First-principles data

- SiGe5N8 (R-3m): PBE+D3(BJ) electron band mass 0.41 m0
- Mo2S3Se (Pm): r2SCAN+D3(BJ) electron band mass 0.68 m0
- I-copper tungsten sulfide, free-standing 2D crystal, 1 layer: LDA electron band mass 1.21 m0
- NaBiAsBr (R3m): LDA electron band mass 0.33 m0
- Y2ScAlGa4N8 (C2/m): PBEsol electron band mass 0.50 m0
- TiGe2O6 (C2/c): vdW-DF-C09 electron band mass 1.41 m0
- W3MoS7Te (Cm): r2SCAN+D3(BJ) electron band mass 0.59 m0
- Cs2K2Ag2SbBi (Pm): LDA electron band mass 0.19 m0
- BN (P-6m2): GLLB-SC electron band mass 0.81 m0
- Al6As4SbP (C222): r2SCAN (remark: doubtful) electron band mass 0.30 m0
- KRbSn2O3 (R-3m): LDA electron band mass 0.23 m0
- CdZn5TeS2Se3 (Cm): PBE electron band mass 0.12 m0
- Zn2SiGeN4 (Pc): r2SCAN electron band mass 0.27 m0
- WMoO6 (Pmc21): PBE electron band mass 0.79 m0
- dibismuth tritelluride (R-3m), free-standing 2D crystal, 1 layer: PBE+D3 electron band mass 0.09 m0
- SnSiO4 (C2221): PBEsol electron band mass 0.54 m0
- ZnHgIn4S8 (F-43m): SCAN electron band mass 0.10 m0
- Al2TaNbO8 (Cmmm): r2SCAN electron band mass 0.94 m0
- Cd6Hg2MgZnSe10 (P1): PBE electron band mass 0.05 m0
- Cd3SSeTe (Cm): GLLB-SC electron band mass 0.11 m0
- ZnPbCl6, sheet: LDA (remark: doubtful: the result may have an error that comes from the set-up or the analysis) electron band mass 1.63 m0
- Mo4TeS3Se4, free-standing 2D crystal: r2SCAN electron band mass 0.51 m0
- Mg2HfZrTi2O10 (Cm): LDA+U (remark: doubtful) electron band mass 3.23 m0
- InGaSc2Al4O12 (P-1): PBE electron band mass 0.37 m0